Crystal & System & Method & Result \\
\hline
first transition state in the aqueous cleavage of the Si-Si bond of SiF3-SiH3 (a cluster model of silicon) by HF2⁻ & 3 further explicit waters, etchant at 1 mol/L, associative path; at this point: Si-F forms & ωB97M-V/SMD//B3LYP-D4 & Wiberg bond index of the Si–Si bond to the leaving group 0.93; IAO partial charge of the central Si 1.65 e; net atomic charge of the leaving Si from IAO population analysis 0.35 e; forming-bond Si–F Wiberg index 0.17 \\
intermediate in the aqueous oxidation of the Si-Si bond of SiH2(OH)-Si(GeH3)3 (a cluster model of SiGe) by HO2⁻ & 3 further explicit waters, etchant at 1 mol/L, multistep oxidation; at this point: adduct & ωB97M-V/SMD//B3LYP-D4 & Wiberg bond index of the Si–Si bond to the leaving group 0.85; IAO partial charge of the central Si 0.92 e; net atomic charge of the leaving Si from IAO population analysis -0.11 e \\
the second transition state in the aqueous oxidation of the Si-Si bond of SiF-Si across the dimer of a nine-atom cage cut from Si(100) and capped with H (a cluster model of silicon) by HO2⁻ & 3 further explicit waters, etchant at 1 mol/L, multistep oxidation; at this point: Si-Si breaks & ωB97M-V/SMD//B3LYP-D4 & Wiberg bond index of the Si–Si bond to the leaving group 0.22; IAO partial charge of the central Si 1.04 e; net atomic charge of the leaving Si from IAO population analysis -0.39 e \\
second transition state in the aqueous oxidation of the Si-Si bond of Si(OH)-Si across the dimer of a nine-atom cage cut from Si(100) and capped with H (a cluster model of silicon) by H2O2 & 3 further explicit waters, etchant at 1 mol/L, multistep oxidation; at this point: Si-O forms, Si-Si breaks, O-O breaks and 2 H transfers & ωB97M-V/SMD//B3LYP-D4 & Wiberg bond index of the Si–Si bond to the leaving group 0.65; IAO partial charge of the central Si 0.77 e; net atomic charge of the leaving Si from IAO population analysis -0.04 e \\
intermediate in the aqueous oxidation of the Si-Si bond of Si(SiH3)(SnH3)(OH)-SiH3 (a cluster model of SiGeSn) by peracetic acid & 3 further explicit waters, etchant at 1 mol/L, multistep oxidation; at this point: adduct & ωB97M-V/SMD//B3LYP-D4 & Wiberg bond index of the Si–Si bond to the leaving group 0.94; IAO partial charge of the central Si 0.84 e; net atomic charge of the leaving Si from IAO population analysis 0.34 e \\
second transition state in the aqueous oxidation of the Si-Si bond of Si(SiH3)F2-SiH3 (a cluster model of silicon) by H2O2 with NH3 & 3 further explicit waters, etchant at 1 mol/L, its parts already together, multistep oxidation; at this point: Si-O forms, Si-Si breaks and O-O breaks & ωB97M-V/SMD//B3LYP-D4 & Wiberg bond index of the Si–Si bond to the leaving group 0.67; IAO partial charge of the central Si 1.30 e; net atomic charge of the leaving Si from IAO population analysis 0.27 e \\
second transition state in the aqueous oxidation of the Si-Si bond of Si(OSiH3)(SiH3)2-SiH3 (a cluster model of silicon under its native oxide) by HO2⁻ & 3 further explicit waters, etchant at 1 mol/L, multistep oxidation; at this point: Si-O forms and Si-O breaks & ωB97M-V/SMD//B3LYP-D4 & Wiberg bond index of the Si–Si bond to the leaving group 0.92; IAO partial charge of the central Si 0.47 e; net atomic charge of the leaving Si from IAO population analysis 0.49 e; forming-bond Si–O Wiberg index 0.09 \\
the first intermediate in the aqueous cleavage of the Si-Si bond of SiH2(OH)-SiH2SiH3 (a cluster model of silicon) by HF & 3 further explicit waters, etchant at 1 mol/L, associative path; at this point: adduct & ωB97M-V/SMD//B3LYP-D4 & Wiberg bond index of the Si–Si bond to the leaving group 0.92; IAO partial charge of the central Si 0.97 e; net atomic charge of the leaving Si from IAO population analysis 0.12 e; WBI(Si–F, new bond) 0.35 \\
second transition state in the aqueous oxidation of the Si-Si bond of Si(SiH3)F2-SiH3 (a cluster model of silicon) by H2O2 with HCl & 3 further explicit waters, etchant at 1 mol/L, its parts already together, multistep oxidation; at this point: Si-O forms, Si-Si breaks, O-O breaks and H transfer & ωB97M-V/SMD//B3LYP-D4 & Wiberg bond index of the Si–Si bond to the leaving group 0.76; IAO partial charge of the central Si 1.25 e; net atomic charge of the leaving Si from IAO population analysis 0.34 e \\
the first transition state in the aqueous cleavage of the Si-Si bond of SiH2-SiH2 in the ring SiH2(SiH2)3 (a cluster model of amorphous silicon) by HF & 3 further explicit waters, etchant at 1 mol/L, associative path; at this point: Si-F forms and 2 H transfers & ωB97M-V/SMD//B3LYP-D4 & Wiberg bond index of the Si–Si bond to the leaving group 0.78; IAO partial charge of the central Si 0.52 e; net atomic charge of the leaving Si from IAO population analysis 0.03 e; forming-bond Si–F Wiberg index 0.29 \\
the first intermediate in the aqueous oxidation of the Si-Si bond of SiH2(OH)-SiH2PH2 (a cluster model of phosphorus-doped silicon) by H2O2 & 3 further explicit waters, etchant at 1 mol/L, multistep oxidation; at this point: adduct & ωB97M-V/SMD//B3LYP-D4 & Wiberg bond index of the Si–Si bond to the leaving group 0.89; IAO partial charge of the central Si 0.92 e; net atomic charge of the leaving Si from IAO population analysis 0.30 e \\
the intermediate in the aqueous oxidation of the Si-Si bond of SiF3-SiH3 (a cluster model of silicon) by peracetic acid & 3 further explicit waters, etchant at 1 mol/L, multistep oxidation; at this point: adduct & ωB97M-V/SMD//B3LYP-D4 & Wiberg bond index of the Si–Si bond to the leaving group 0.86; IAO partial charge of the central Si 1.65 e; net atomic charge of the leaving Si from IAO population analysis 0.29 e; WBI(Si–O, new bond) 0.50 \\